Compound; Space group; Case; Method; Result
Ga₄InO₁₅Sc₃TiZn; C2; -; a fit to the RPA's screening (on r2SCAN's bands); inverse screening radius 1.39 Å⁻¹
silicon carbide; Pbam; -; G0W0@r2SCAN; "calculated spin-orbit-corrected G0W0 minimum direct gap 4.12 eV; calculated difference between the direct and fundamental band gaps (G0W0+SOC) 0.53 eV"
Li5Nb8O16; P-3m1; -; r2SCAN meta-GGA; "G 65 GPa; Young modulus 163 GPa"
BaPbSe₂; C2/c; -; r2SCAN meta-GGA; "density 6.11 g/cm³; atomisation energy per atom 4.00 eV per atom"
CaNi3O6; P63/m; -; r2SCAN+U+rVV10; calculated band-gap energy 1.01 eV
manganese titanate-II; -; -; HSE06 hybrid DFT; calculated band-gap energy 3.45 eV
ordered CaHf₀.₂₅Ti₀.₇₅O₃; P2₁/c; (100) surface plane; r2SCAN meta-GGA; surface formation energy 1.27 J m-2
Pt₄W; I4/m; -; r2SCAN meta-GGA; E_f -0.28 eV per atom